ThOs4B4 (P42/n, no. 86) was studied in r2SCAN+rVV10, where its shear elastic modulus equals 140 GPa and its E equals 363 GPa.
Within r2SCAN+rVV10, Mg9Si5 (P63/m) is found to have a shear elastic modulus of 43 GPa and an E of 105 GPa.
Sc2Zr (C2/m) was studied in r2SCAN+rVV10, where its shear elastic modulus equals 42 GPa and its E equals 105 GPa.
NdZrSb (I4/mmm) was studied in GGA-PBEsol, where its shear elastic modulus equals 42 GPa and its E equals 107 GPa.